First-principles data

At the r2SCAN on r2SCAN+rVV10 geometries level, a surface Si atom (bonded to 3 N, and to F of the adsorbate; 1.7 Å below the adsorbate-free surface's top heavy atom) beside reacted CF4 (split into CF2 (on N) and 2 × F (on Si)) on pristine β-Si3N4(0001) (surface coverage 0.67 nm⁻²) (remark: the surface is metastable, as it has a lower form; other products may be lower) shows a Bader atomic charge q(Si) in the electronic ground state of 3.13 e and a net Bader charge of the core-ionized silicon atom, core-hole charge included of 3.18 e.